orthorhombic Fe-Co-Pt compound Fe3Co3Pt2 in #69 (-2.25% biaxial strain in the (010) plane) was studied in DFT-PBEsol, where its net moment equals 1.7 μB/atom. monoclinic iron(III) arsenate (FeAsO4) in #5 (on the lattice of FePO4) was studied in DFT-HSE06, where its net moment equals 0.0 μB/atom. Within DFT-PBEsol, Fe7Co5PdNi in P4mm is found to have a net moment of 2.0 μB/atom. Within DFT-PBEsol, trigonal Sr3CoBi2O9 (strontium cobalt bismuth oxide) in #164 is found to have a net moment of 0.1 μB/atom. Fe9Al2Zn in P-3m1 was studied in DFT-HSE06, where its net moment equals 2.2 μB/atom. Within r²SCAN+rVV10, trigonal rhenium(VI) chloride (ReCl6) in #162 (+2% biaxial strain in the (0001) plane, other dimensions held) is found to have a net moment of 0.1 μB/atom. monoclinic Pd-Pt-Ni compound Pd4PtNi5 in #12 (on the lattice of Fe4PtNi5) was studied in BEEF-vdW, where its net moment equals 0.5 μB/atom. Within rev-vdW-DF2, monoclinic MnMoSe3Te in #6 is found to have a net moment of 0.2 μB/atom.